Calculated properties

crystal	space group	theory	result	experimental value
monoclinic Na3U2VS6	C2/m	r2SCAN	electron effective mass along a 11 m0; electron mass parallel to the b-axis 29 m0	-
hexagonal potassium nickel trichloride	P63cm	r2SCAN+U	effective electron mass in the c direction 42 m0	-
rhombohedral platinum dioxide	R-3m	r2SCAN+rVV10	electron eff. mass (ab plane) 1.1 m0; effective electron mass in the c direction 1.8 m0	-
triclinic Li4PoO5	P-1	r2SCAN	effective mass of electrons at an angle of 25° to [11−1] 0.57 m0; effective mass of electrons at an angle of 17° to [111] 0.75 m0; electron effective mass at 21° from the b axis 0.86 m0	-
monoclinic K3NaHf2S6	C2/m	r2SCAN	electron effective mass at 18° from the normal to the bc plane 0.80 m0; electron mass parallel to the b-axis 1.2 m0; electron effective mass me* at 18° from c 1.4 m0	-
trigonal KAgNpBr6	P-31c	r2SCAN+rVV10	electron eff. mass (ab plane) 25 m0; effective electron mass in the c direction 9.9 m0	-
Na2YNpSe4	P2/m	r2SCAN+rVV10	electron mass parallel to the b-axis 0.26 m0; effective mass of electrons at an angle of 4° to [101] 0.59 m0; effective mass of electrons at an angle of 4° to [10−1] 1.6 m0	-
orthorhombic CaAgPaS4	Imma	r2SCAN+rVV10	electron effective mass along a 3.0 m0; electron mass parallel to the b-axis 3.5 m0	-
rhombohedral AgVF6	R-3	r2SCAN	electron eff. mass (ab plane) 8.8 m0; effective electron mass in the c direction 16 m0	-
tetragonal CoGaAlS4	P4122	r2SCAN	effective electron mass in the c direction 9.9 m0	-
monoclinic C12H15NO8S	P21	r2SCAN+rVV10	electron mass parallel to the b-axis 22 m0	-
monoclinic Cs3Bi2P3S12	P21/c	r2SCAN+rVV10	electron mass parallel to the b-axis 0.50 m0	-
rhombohedral RbGdTeS	R3m	r2SCAN+rVV10	electron eff. mass (ab plane) 0.67 m0; effective electron mass in the c direction 0.83 m0	-
K3ErSi2O7	P63/mcm	r2SCAN	electron eff. mass (ab plane) 0.61 m0; effective electron mass in the c direction 0.51 m0	-
TiO2(B)	C2/m	r2SCAN	electron mass parallel to the b-axis 1.1 m0; electron effective mass me* at 36° from c 3.3 m0; electron effective mass at 36° from the normal to the bc plane 8.5 m0	TiO2 (anatase, I41/amd): electron mass 1 m_e (approximate)
monoclinic InNpBr4	C2/c	r2SCAN+rVV10	effective electron mass in the c direction 35 m0	-